Simulation summary

1. PtRuPd₂Ni₂Si₃ (Amm2): DFT (PBEsol) average distance between Ru and its 11 nearest neighbours 2.665 Å